Computed values

Pa2W2O11 [Cmm2] / HSE / calculated energy gap: 3.98 eV
Mn11ZrSi16O48 [C222] / r²SCAN+U+rVV10 / calculated energy gap: 0.24 eV
NiNb2O6 [P4_2/mnm] / r²SCAN / D_calc: 5.58 g/cm^3 / atomisation energy per atom: 6.36 eV per atom
CsBrO4 [I4_1/amd], compare: mixture / PBEsol against the same mixture / PBEsol energy relative to the mixture of competing phases: 134 meV atom⁻¹
LiCu3S2 [P2_1] / r²SCAN / r2SCAN electronic dielectric constant: 7.61
Fe2(AsO4)(PO4) [P1] / r²SCAN+U / volume: 17.4 Å^3/atom
YHfF7 [P2_1] / TASK / calculated difference between the minimum direct gap and the fundamental gap with the TASK functional: 0.00 eV
Zr6Rh2Au [I4/mcm] / r²SCAN / calculated energy gap: 0.00 eV